Calculated properties

compound	space group	theory	L* value	a*	yellowness (b*)	C*
DyCoSi2	Cmcm	r2SCAN meta-GGA	69	1	0.00	1
Fe3Ni	P4/mmm	r2SCAN meta-GGA	79	-1	1	1
Ti2PtCuGa2	P-6m2	r2SCAN meta-GGA	77	1	5	5
BaSc4In5	P4/mmm	r2SCAN meta-GGA	78	-1	2	3
Mg2Ir3Ge	R-3m	r2SCAN meta-GGA	82	0.00	0.00	1
WMo2NiB3	Cmcm	r2SCAN meta-GGA	80	-1	4	4
Rh2CuZn3	P4/mmm	r2SCAN meta-GGA	81	-1	3	3
WRu7	P-6m2	r2SCAN meta-GGA	86	-1	1	2
Sr2Al3Ge	R-3m	r2SCAN meta-GGA	82	2	4	5
ZnSiP	C2/m	r2SCAN meta-GGA	66	1	-6	6
Pd2Au5In	Pbam	r2SCAN meta-GGA	80	3	5	6
Ti5GeSb3	P63/mcm	r2SCAN meta-GGA	73	2	0.00	2